First-principles data

According to MACE-MPA-0 (machine-learned potential), cubic perovskite BaNbO3 (Pm-3m) (under +4.5% shear between [110] and [001]) has a strain energy of 5.246 meV atom⁻¹ and a σ_shear of 2.655 GPa.

At the PET-MAD-S 1.6+D3(BJ) (machine-learned potential) level, InGaAlSb3 (P3m1) (+2% axial strain in the [1-100] direction) shows a strain energy of 2.325 meV atom⁻¹ and a uniaxial stress (+ tensile, − compressive) of 1.284 GPa.

According to r²SCAN, a sheet of TiSe2 (+2% biaxial strain in its plane) has a strain energy of 5.583 meV atom⁻¹ and an avg. in-plane σ_2D (tension > 0) of 1.598 N/m.

At the MACE-MPA-0 (machine-learned potential) level, LaIr3Ge2 (P6/mmm) (+3% axial strain in the [1-100] direction) shows a strain energy of 11.71 meV atom⁻¹ and a uniaxial stress (+ tensile, − compressive) of 6.804 GPa.

According to PET-OMAD-S (machine-learned potential), Ge5STe4 (Cm) (+2.4% biaxial strain parallel to (001), zero out-of-plane strain) has a strain energy of 7.389 meV atom⁻¹ and a mean biaxial stress (tension positive) of 1.881 GPa.

According to WC, a two-dimensional crystal of BiSbSe3 (both in-plane lattice constants changed by +2.4%) (remark: doubtful: it includes the strain energy of another functional's geometry) has a strain energy of 8.369 meV atom⁻¹.

According to GFN1-xTB (tight binding), Al4PAs3 (Pmm2) (+0.75% biaxial strain in the (001) plane) has a strain energy of 0.627 meV atom⁻¹ and a mean biaxial stress (tension positive) of 0.612 GPa.

According to GGA-PBE, NaAgSe (P4/nmm) ((001) biaxial strain, ε = +1.5%) has a strain energy of 1.561 meV atom⁻¹ and a mean biaxial stress (tension positive) of 0.706 GPa.

According to SevenNet-0 (machine-learned potential), Sn2GeSi (Pmm2) (-1.5% axial strain in the [100] direction) (remark: doubtful: it relaxed to a cell whose proportions differ from the given one's by over 8%) has a strain energy of 0.426 meV atom⁻¹ and a uniaxial stress (+ tensile, − compressive) of -0.325 GPa.

At the PET-MAD-S 1.6+D3(BJ) (machine-learned potential) level, Be3CS (P3m1) ((0001) biaxial strain, ε = -1.2%) (remark: doubtful: it relaxed to a cell whose proportions differ from the given one's by over 8%) shows a strain energy of 3.806 meV atom⁻¹ and a mean biaxial stress (tension positive) of -4.573 GPa.

At the r²SCAN level, BeTeO4 (I-4) (under +5.4% shear between [100] and [001]) shows a strain energy of 2.656 meV atom⁻¹ and a σ_shear of 1.077 GPa.

According to GGA-PBE, CsLaAl2Ge2 (Pmm2) (+1.2% biaxial strain in the (001) plane) (remark: doubtful) has a strain energy of 1.810 meV atom⁻¹.

According to GGA-PBEsol, MgZnO2 (R3m) ((0001) biaxial strain, ε = +1.6%) has a strain energy of 4.485 meV atom⁻¹ and a mean biaxial stress (tension positive) of 3.920 GPa.

According to PET-OMat-S (machine-learned potential), Bi2RuFeO6 (R3) (+2% biaxial strain parallel to (0001), zero out-of-plane strain) has a strain energy of 9.636 meV atom⁻¹ and a mean biaxial stress (tension positive) of 5.510 GPa.

According to PET-OMAD-S (machine-learned potential), Nb5C2N3 (R-3m) ((10-10) biaxial strain, ε = +3%) has a strain energy of 25.49 meV atom⁻¹ and a mean biaxial stress (tension positive) of 12.47 GPa.

According to GGA-PBEsol, KLaHf2O6 (I-42m) (-1.5% axial strain in the [001] direction) has a strain energy of 2.991 meV atom⁻¹ and a uniaxial stress (+ tensile, − compressive) of -4.845 GPa.